First-principles data

## InAl5N4As2 (R3), (0001) biaxial strain, ε = +0.8%
vdW-DF3-opt2 results
average volume per atom: 16 Å³/atom

## CoCuAl4 (R-3m), on the lattice of PtCuAl4
HSE06 hybrid DFT results
near-Fermi-level density of states (DOS, window half-width ≈ 0.2 eV): 0.411 states/eV per atom

## Mg3Zr4Al (P4/mmm)
DFT (PBEsol) results
lowest zone-center optical phonon frequency (negative if imaginary): 80.29 cm-1

## Ba3Ca3Bi2SbH3 (R32)
HSE06 hybrid DFT results
average volume per atom: 29 Å³/atom